BLYP run on orthorhombic HfGeO4(100) (space group #65), thickness t = 16.5 Å finished: EA = 6.7 eV
PBE run on rhombohedral InScZnO4(11-20) (space group #160), thickness t = 5.1 Å finished: EA = 3.4 eV
SCAN run on orthorhombic InAl2As3(010) (space group #44), thickness t = 18.7 Å finished: EA = 4.3 eV
WC run on wurtzite SiC(11-20), 4.6-Å-thick slab passivated with hydrogen finished: EA = 1.9 eV